## 4H-SiC, O interstitial defect, minimum-energy configuration at every charge state
r2SCAN results
remark: not checked against measurements
minimum principal component of the elastic dipole tensor, charge state +1, Fermi level at the valence band maximum (positive for expansion): 6.3 eV
middle of the three eigenvalues of the elastic dipole P, charge state q = +1, Fermi level pinned at the VBM, P > 0 for expansion: 9.4 eV
maximum eigenvalue of the elastic dipole tensor Pij for q = +1 and EF = E_VBM (positive = expansive): 27.7 eV

## beta-Si3N4 (space group P63/m), Si on N's site next to a vacancy of N, charge -1, spin 1/2, on the N site with 3 Si at a mean 1.74 Å and the N site with 3 Si at a mean 1.74 Å, about C1 symmetry, nucleus: N with 3 Si at 1.73 to 1.74 Å, 6.03 Å from the atom with the most spin
r2SCAN on HSE06 geometries results
remark: this charge is never the stable one
¹⁴N quadrupole coupling constant e²qQ/h: -2.51 MHz
atomic spin population (Voronoi partitioning): 0.017 electrons

## aqueous [In(C3H4N2)2(H2O)4]³⁺, octahedral, singlet, ligand bound by 2 ring N, protonated at ring N ×2; ligand, in any protonation state: pyrazole
ωB97M-V/SMD//B3LYP-D4 with no outer waters results
highest occupied MO energy: -10.232 eV
LUMO level (possibly a diffuse orbital): -0.003 eV
solvation free energy (continuum model): -1690.8 kJ mol⁻¹
μ about the COM: 14.24 D

## MoCl5 + SiH4 → Mo(SiH3)Cl4 + HCl (silylation, gas phase)
ωB97X-D3(BJ) results
molar reaction entropy ΔrS at T = 298 K and p = 1 bar: 14.4 J/(mol K)
zero-point energy difference (products minus reactants): -1.3 kJ mol⁻¹

## alpha-quartz SiO2, B-S pair (B_Si–S_O), charge 0, C1 symmetry, local vibrational mode: the highest of 4, mainly a stretch of O-B
HSE06 at r2SCAN's lattice results
remark: its lab check passed, but had no case like this
harmonic wavenumber ν̃: 1354 cm-1

## InGaZnO4 quenched into the amorphous state at 3 K ps⁻¹, O atom (bonded to 1 In, 1 Ga and 2 Zn; 3.55 Å from the defect) at interstitial H (charge +1; as a hydroxyl; nearest metals Zn at 2.6 Å, Ga at 2.6 Å, Zn at 2.7 Å, In at 2.8 Å and In at 3.2 Å)
r2SCAN results
remark: such values missed their lab check; a learned potential made the glass; includes a lasting rearrangement of the glass
electric quadrupole coupling constant C_Q of the O-17 nucleus: 3.42 MHz
ηQ: 0.71

## clean (111) surface of copper, reaction BuSH → SH* + C4H9* (BuSH = butanethiol), surface cell area 0.88 nm², p = 10 Pa
transition-state theory on optB88-vdW//r2SCAN+rVV10 results
remark: r2SCAN+rVV10 missed its lab check on sticking probabilities; the product can fall back, so it assumes a further step that takes 1 s; with estimated vibrations
log10 of the net rate per site in s⁻¹ at 150 °C, for this reaction in the absence of competing ones: -4.6
log10 of the net rate per site in s⁻¹ at 250 °C, for this reaction in the absence of competing ones: -6.3
log10 of the net rate per site in s⁻¹ at 350 °C, for this reaction in the absence of competing ones: -7.5
log10 of the net rate per site in s⁻¹ at 450 °C, for this reaction in the absence of competing ones: -8.3

## GaN (space group No. 186), hexagonal wurtzite, shear plane (0001), shear direction [1-100], cell otherwise free to deform
r2SCAN results
linear-elastic shear modulus: 97 GPa

## Hf (space group No. 194), Co diffusion via vacancies, replacing hafnium, with a hafnium-site vacancy as its partner
optB86b-vdW on r2SCAN geometries results
remark: not checked against measurements; a lower path may be missing; may be too low, as another hop didn't converge
in-plane migration barrier, (001) plane: 0.75 eV
E_saddle,max (solute hops) − E_min (solute–vacancy pair): 0.75 eV

## GaSb-I, Sn dopant on a Ga site
DD-RSH-CAM results
remark: this method missed its lab check
highest stable defect charge state: 1 e
lowest stable charge state: 0.00 e

## substitutional O on the B site (O_B) in freestanding monolayer h-BN
rev-vdW-DF2 results
stable defect charge q (EF = midgap): 0.00 e

## SiH3CH3 adsorbed on Si-terminated C54-TiSi2(111)
detailed balance with unit sticking on r2SCAN+rVV10//rev-vdW-DF2 results
remark: the same calculation in rev-vdW-DF2 missed its lab check on binding energies
log10 k_des(200 °C) in s⁻¹: 11.3
log10 k_des(300 °C) in s⁻¹: 12.0
log10 k_des(400 °C) in s⁻¹: 12.4

## Ca-doped antipolar orthorhombic Pbca Hf0.5Zr0.5O2 with 3.12% Ca on the cation sites and 1.56% charge-compensating O vacancies on the O sites, on a (111) polar-phase template at -3% epitaxial strain, in its own energetically favored orientation, one Zr16Hf15CaO63 quasirandom configuration
HSE06 on r2SCAN+rVV10 geometries results
remark: not checked against measurements
ΔE vs. polar Pca21 film: -19.4 meV per formula unit

## CH2CHC(O)CCHC adsorbate on Mo(110)
optB88-vdW//rev-vdW-DF2 results
remark: the same calculation in rev-vdW-DF2 missed its lab check
formation energy relative to CH4(g), H2O(g) and H2(g): 4.60 eV

## gas-phase DEA channel InBr3(CO) + e⁻ → InBr3⁻ + CO
r2SCAN-D4//ωB97X-D3(BJ) results
remark: not checked against measurements
minimum energy thermochemically required for the reaction at 0 K: -2.21 eV

## B3 AlAs, Ni interstitial defect, neutral charge state, defect density 1×10²⁰ cm⁻³
HSE06 (partly with r2SCAN force constants) + T-matrix and Boltzmann transport results
remark: the same calculation in r2SCAN missed its lab check; rough, as an atom is too loosely held to be harmonic
average defect scattering rate of 0.5 THz phonons from the force-constant difference alone: 0.0055 ns⁻¹
average defect scattering rate of 1 THz phonons from the force-constant difference alone: 0.11 ns⁻¹
average defect scattering rate of 1.5 THz phonons from the force-constant difference alone: 0.90 ns⁻¹
average defect scattering rate of 2 THz phonons from the force-constant difference alone: 7.5 ns⁻¹
average defect scattering rate of 3 THz phonons from the force-constant difference alone: 52 ns⁻¹
average defect scattering rate of 4 THz phonons from the force-constant difference alone: 39 ns⁻¹

## Re segregant at the Ti-terminated Mo(110)/TiN(111) coincidence interface, interfacial solute density of one atom per 0.98 nm², 14:13 surface cells in coincidence at 0.8°, TiN side strained by 0.2% and -2.7%
r2SCAN results
remark: not checked against measurements; an idealized interface, with no sites tried inside the TiN
energy change on moving the solute from a substitutional site in bulk Mo to the most stable segregation site: -0.32 eV

## clean (0001) surface of ruthenium, reaction HfCp(NMe2)3 → C11H22HfN3* + H* (by C-H scission; HfCp(NMe2)3 = (cyclopentadienyl)tris(dimethylamido)hafnium) at a full inhibitor layer of CF3COOH (bound by CF3COOH → C2O2F3* + ½ H2; 6.3 per nm²), less one molecule per cell,, slab cell with a surface area of 1.57 nm²
optB88-vdW//r2SCAN+rVV10 results
remark: not checked against measurements
apparent activation energy relative to the separated reactants: 0.62 eV
change in transition-state energy on inhibition, inhibited minus uninhibited, most favourable site on each surface: 2.80 eV

## gas-phase reaction SiMe3(OEt) → SiMe2(OEt) + Me
a collision-limit estimate on ωB97M-V//PBE0-D3(BJ) results
remark: not checked against measurements
log10 of an upper bound on the high-pressure rate constant in s⁻¹ at 200 °C: -25.1
log10 of an upper bound on the high-pressure rate constant in s⁻¹ at 300 °C: -17.4
log10 of an upper bound on the high-pressure rate constant in s⁻¹ at 400 °C: -12.1

## TeI + H channel of gas-phase TeHI dissociation
B2GP-PLYP-D3(BJ)//ωB97X-D3(BJ) results
remark: not checked against measurements
dissociation energy at 0 K: 2.42 eV

## wurtzite-type ZnO with magnesium on 25% of the cation sites, filling adjoining basal planes sequentially, mechanically free, Zn36Mg12O48 cell, lowest of the unconstrained pathways found for reversing the polarization of 48 formula units
HSE06 on r2SCAN+rVV10 geometries results
remark: not checked against measurements
polarization reversal barrier: 53.3 meV per formula unit

## gaseous CH2FCH2F⁺, doublet, cation of: 1,2-difluoroethane
ωB97X-D3(BJ) results
zero-point energy correction: 1.585 eV
lowest harmonic vibrational frequency: 113 cm-1
highest harmonic frequency ω_max: 3216 cm-1

## amorphous In-Ga-Zn oxide (In:Ga:Zn = 2:1:2), Zn atom (neighbours O at 1.93, 1.95 and 1.97 Å; H at 1.71 Å; nearest metal Zn at 2.77 Å; 1.71 Å from the defect) at interstitial H (charge -1; as H on metal; nearest metals Zn at 1.7 Å, Zn at 1.7 Å, In at 2.7 Å, In at 3.2 Å and Zn at 3.4 Å)
LAK on r2SCAN geometries results
remark: such values missed their lab check; a learned potential made the glass; usually not the lowest form at this charge
⁶⁷Zn NQCC (C_Q): 10.0 MHz
ηQ: 0.28

## hydroxylated m-ZrO2(-111) surface (4.5 bridging OH/nm²), bis(ethylcyclopentadienyl)ruthenium adsorbed on a full inhibitor layer of butylphosphonic acid (bound by BuPO3H2 + OH* → PC4H10O3* + H2O; 4.5 per nm²), less one molecule per cell,, surface cell area 1.33 nm², p = 10 Pa
transition-state theory on r2SCAN+rVV10 results
remark: not checked against measurements; the reference layer relaxed to a lower form; with estimated vibrations
log10 θeq of the intact molecule at 250 °C, neglecting reactions: -5.9

## (011) twin grain boundary in MnP-type NiSi decorated with interstitial H atoms, GB solute coverage = 3.01 atoms nm⁻²
PBEsol + Landauer transport results
remark: the same calculation in r2SCAN missed its lab check on pure metals' clean boundaries; may not be converged
change in specific resistance relative to the clean grain boundary: 0.080 fΩ m²
specific resistance: 1.86 fΩ m²
mean reflection coefficient for electrons: 51.4 %
Landauer conductance per unit area: 0.2769 ×10¹⁵ S/m²

## InAl7N8 (space group No. 8), O interstitial defect, ordered alloy
DD-RSH-CAM results
remark: a lower state may be missing; a charge may not be stable; this method missed its lab check
highest stable defect charge state: 2 e

## D023-ZrGa3, crystal structure from r2SCAN
HSE06 results
(ρ₀λ)_a, constant mean free path: 15.2 ×10⁻¹⁶ Ω m²
ρλ along the c axis at constant λ: 33.3 ×10⁻¹⁶ Ω m²
resistivity × mean free path (constant MFP, based on direction-averaged conductivity): 18.6 ×10⁻¹⁶ Ω m²

## diamond cubic Si (space group Fd-3m), interstitial Ta, charge +2, spin 3/2, about Td symmetry, nucleus: Si with 4 Si at 2.35 to 2.36 Å, 4.54 Å from the atom with the most spin, mean of 12 alike
r2SCAN on HSE06 geometries results
remark: sensitive to the k-mesh
atomic spin population (Voronoi partitioning): 0.007 electrons

## gas-phase dissociation ZrCl3(StBu) → ZrCl3 + StBu
ωB97M-V//ωB97X-D3(BJ) results
remark: not checked against measurements
dissociation energy at 0 K: 3.59 eV

## SiHF3 adsorbed on Si-terminated PtSi(011) (axes b < a < c)
optB88-vdW//rev-vdW-DF2 results
remark: the same calculation in rev-vdW-DF2 missed its lab check
E_ads (negative if bound): -0.30 eV
formation energy relative to HF(g), SiH4(g) and H2(g): -4.36 eV

## Rh atom occupying an Ti site in amorphous Ti42C17N41, site average
r2SCAN results
remark: not checked against measurements; a learned potential made the glass; sites were chosen for an easy hop of the host's atom
solute–vacancy binding energy for an adjacent Ti vacancy (positive = attraction): -0.08 eV
vacancy-mediated migration barrier into an adjacent Ti vacancy: 1.12 eV
ΔEa vs Ti self-diffusion, vacancy hop (barrier difference − binding): -0.09 eV

## Nb2N (space group P-31m), interstitial Mo
r2SCAN results
remark: not checked against measurements; a lower, disordered structure isn't counted
solution energy of Mo relative to bulk Mo: 6.65 eV